Ga vacancy with added H near the interface of amorphous SiO2 on amorphous InGaZnO4 (model 2), 2.4 Å deep in a-InGaZnO4, measured from interface 1 by HSE06 (remark: one site in one model; a metastable level; the defect moves or rebonds away from this site; includes a wider rearrangement of the stack; this method missed its lab check) => (+1/0) charge transition level above the VBM of amorphous InGaZnO4 1.36 eV